According to DFT-HSE06, an O vacancy near the interface of amorphous Al2O3 on amorphous In3GaZn2O8 (1.2 Å into the amorphous Al2O3 from interface 1, at a site bonded to 3 Al) (remark: one site in one model; one charge is only metastable; this method missed its lab check) has a +1/0 CTL referenced to the VBM of amorphous In$_3$GaZn$_2$O$_8$ of 2.87 eV, a thermodynamic transition level (+1/0), energy below the conduction band minimum of amorphous In$_3$GaZn$_2$O$_8$ of -0.61 eV, a +1/0 CTL referenced to the VBM of amorphous Al$_2$O$_3$ of 2.76 eV and a thermodynamic transition level (+1/0), energy below the conduction band minimum of amorphous Al$_2$O$_3$ of 2.68 eV. According to DFT-HSE06, indium vacancy with incorporated hydrogen near the interface between amorphous HfO$_2$ and the amorphous In$_3$GaZn$_2$O$_8$ beneath it (3.2 angstroms inside the In$_3$GaZn$_2$O$_8$ (amorphous) from interface 1) (remark: one site in one model; a metastable level; this method missed its lab check) has a -1/-2 CTL referenced to the VBM of amorphous In$_3$GaZn$_2$O$_8$ of 1.02 eV.